DFT results

At the r2SCAN level, ZnGaON (Pmc2_1, #26) shows a specific heat at constant volume at 298 K of 0.456 J g⁻¹ K⁻¹.
At the r2SCAN+rVV10 level, rock-salt potassium bromide shows a specific heat at constant volume at 298 K of 0.411 J g⁻¹ K⁻¹.
At the r2SCAN+U level, Cu2CoF6 (Cc, #9) shows a specific heat at constant volume at 298 K of 0.637 J g⁻¹ K⁻¹.
According to r2SCAN+rVV10, Cs2AgI3 (Pnma) has a specific heat at constant volume at 298 K of 0.197 J g⁻¹ K⁻¹.
According to r2SCAN+rVV10, AuSb2H4F16 (P-1) has a specific heat at constant volume at 298 K of 0.551 J g⁻¹ K⁻¹.
According to r2SCAN, NaC4N3 (sodium tricyanomethanide) (P-1, #2) has a specific heat at constant volume at 298 K of 1.14 J g⁻¹ K⁻¹.
At the r2SCAN level, γ-potassium carbonate shows a specific heat at constant volume at 298 K of 0.776 J g⁻¹ K⁻¹.
At the r2SCAN level, rhombohedral neodymium oxyfluoride shows a specific heat at constant volume at 298 K of 0.354 J g⁻¹ K⁻¹.
At the r2SCAN+U level, MgNi2O3 (P-3m1, #164) shows a specific heat at constant volume at 298 K of 0.616 J g⁻¹ K⁻¹.
According to r2SCAN, LaAsO4 (lanthanum arsenate) (I4_1/a, #88) has a specific heat at constant volume at 298 K of 0.403 J g⁻¹ K⁻¹.
According to r2SCAN+rVV10, monoclinic CsSnCl3 (P21/c) has a specific heat at constant volume at 298 K of 0.337 J g⁻¹ K⁻¹.
At the r2SCAN level, MgGaON (Pca2_1, #29) shows a specific heat at constant volume at 298 K of 0.577 J g⁻¹ K⁻¹.
At the r2SCAN+rVV10 level, Cd4TeSeS2 (I-42m) shows a specific heat at constant volume at 298 K of 0.263 J g⁻¹ K⁻¹.
According to r2SCAN+rVV10, SrPo (Fm-3m) has a specific heat at constant volume at 298 K of 0.166 J g⁻¹ K⁻¹.
At the r2SCAN level, Cu2Sc2O5 (Pna2_1, #33) shows a specific heat at constant volume at 298 K of 0.592 J g⁻¹ K⁻¹.
According to r2SCAN+rVV10, NaSrP (P-62m, #189) has a specific heat at constant volume at 298 K of 0.499 J g⁻¹ K⁻¹.
According to r2SCAN, Ag2TiTeO6 (R3) has a specific heat at constant volume at 298 K of 0.399 J g⁻¹ K⁻¹.
According to r2SCAN+rVV10, Cs6K3GaSb4 (P63/mmc) has a specific heat at constant volume at 298 K of 0.234 J g⁻¹ K⁻¹.
At the r2SCAN level, LaSbO4 (lanthanum orthoantimonate) (C2/c, #15) shows a specific heat at constant volume at 298 K of 0.357 J g⁻¹ K⁻¹.
According to r2SCAN, BiP3O9 (bismuth metaphosphate) (P2_1/c, #14) has a specific heat at constant volume at 298 K of 0.463 J g⁻¹ K⁻¹.
According to r2SCAN, Cu2Al6O5(BO3)4 (Cm, #8) has a specific heat at constant volume at 298 K of 0.720 J g⁻¹ K⁻¹.
At the r2SCAN level, ZnAuF6 (P2_1/c, #14) shows a specific heat at constant volume at 298 K of 0.452 J g⁻¹ K⁻¹.
At the r2SCAN+rVV10 level, Ba2TiS4 (Pnma, #62) shows a specific heat at constant volume at 298 K of 0.354 J g⁻¹ K⁻¹.
According to r2SCAN+rVV10, BaAg2SnSe3S (P1, #1) has a specific heat at constant volume at 298 K of 0.259 J g⁻¹ K⁻¹.
At the r2SCAN+rVV10 level, Sr2CuCl6 (P2_1/c, #14) shows a specific heat at constant volume at 298 K of 0.472 J g⁻¹ K⁻¹.
At the r2SCAN+U level, Ce2SiO4Te (Pbcm, #57) shows a specific heat at constant volume at 298 K of 0.310 J g⁻¹ K⁻¹.
According to r2SCAN, cubic perovskite rubidium calcium hydride has a specific heat at constant volume at 298 K of 0.645 J g⁻¹ K⁻¹.
At the r2SCAN level, La3AgSiS7 (P6_3, #173) shows a specific heat at constant volume at 298 K of 0.348 J g⁻¹ K⁻¹.
At the r2SCAN level, LaBiO3 (R3c, #161) shows a specific heat at constant volume at 298 K of 0.273 J g⁻¹ K⁻¹.
According to r2SCAN, Ag2CuAsS4 (I-4, #82) has a specific heat at constant volume at 298 K of 0.382 J g⁻¹ K⁻¹.
According to r2SCAN+rVV10, RbCl (Pm-3m) has a specific heat at constant volume at 298 K of 0.404 J g⁻¹ K⁻¹.
According to r2SCAN, Al4SnS7 (Pmn21) has a specific heat at constant volume at 298 K of 0.565 J g⁻¹ K⁻¹.